DFT results

RPA@PBEsol predicts that tetragonal YIrFeB2 [I-4m2, no. 119] (remark: doubtful: it includes the strain energy of another functional's geometry) has a formation enthalpy of -0.55 eV atom⁻¹. vdW-DF-cx predicts that trigonal PtTeSe [P-3m1, no. 164] (remark: doubtful: it includes the strain energy of another functional's geometry) has a formation enthalpy of -0.35 eV atom⁻¹. MS-PBEl gives HfSi [Fm-3m] a formation enthalpy of -0.47 eV atom⁻¹. When HfSi (Pnma) is measured, the formation enthalpy is -0.73719 eV/atom. HSE06 gives trigonal WMoCo8Al2 [P3m1, no. 156] (remark: doubtful: it includes the strain energy of another functional's geometry) a formation enthalpy of 0.06 eV atom⁻¹.